Pt1 S2 Se2 Sn1 (P3m1, trigonal), neutral V_{S} (next to 3 Pt), 24-atom supercell, referenced to the pure elements by r²SCAN+D3(BJ) -> E_form 2.3 eV
ordered NiGe0.5Si0.5 (Pmc2_1, orthorhombic) by PET-OMat-S (machine-learned potential) (remark: without LO-TO splitting) -> ω_max(Γ) 363 cm-1